Calculated properties

WC run on orthorhombic ordered Sn₀.₁Si₀.₉ (Imm2) (remark: doubtful: it includes the strain energy of another functional's geometry) finished: energy of formation = 0.0 eV/atom
B1WC run on BeSe (P42/mnm) finished: volume = 18 Å³/atom
DFT (PBEsol) run on monoclinic Ba₂CdC₃N₆ (C2/m) finished: density = 4.090 g/cm³, mean distance to the nearest neighbour = 1.585 Å, lattice constant a = 6.919 Å, lattice constant b = 11.96 Å, lattice constant c = 5.555 Å, β of the conventional cell = 116.4 °
HSE06 hybrid DFT run on orthorhombic CdZnSeTe (Pmm2), ε_biax = +3% in the (001) plane finished: calculated band gap = 1.5 eV
DFT (PBEsol) run on Ca2MgVO4 (Cmmm) (remark: not the ground state) finished: shear modulus (Hill average) = 88.91 GPa, Young's modulus (Hill average) = 219.9 GPa, highest zone-centre vibration of the computed cell = 551.9 cm⁻¹, largest spin moment on one atom = 2.373 μB, energy of mixing from Mg3VO4 and Ca3VO4 in the Cmmm structure = 100.4 meV/atom, Poisson's ratio (Hill average) = 0.237
DFT-LDA run on CaNiCuSi2 (I-4m2) finished: density of states within about 0.2 eV of the Fermi level = 0.483 states/eV per atom
HSE06 hybrid DFT run on monoclinic MgCd₂HgS₄ (Pm) finished: calculated smallest direct gap = 2.119 eV
DFT (PBEsol) run on cubic Ba₂SnBiO₆ (Fm3̄m) finished: bulk modulus = 133 GPa
GW (G0W0 from HSE06) run on trigonal In₅GaAs₆ (P31m) finished: calculated band gap = 0.6 eV
r2SCAN meta-GGA run on L12 Ni₃Co, ε_biax = +1.6% in the (001) plane (remark: doubtful: the cells may be in different spin or electronic states, so their differences needn't come from the stated change) finished: lowest optical phonon at the zone centre (negative if imaginary) = 189.1 cm⁻¹
RPA@r²SCAN run on La2PTe (P4/mmm) finished: energy of formation = -1.6 eV/atom
r2SCAN meta-GGA run on monoclinic La₂CuAgPt₄Zn₄ (P2/m) finished: energy of formation = -0.7 eV/atom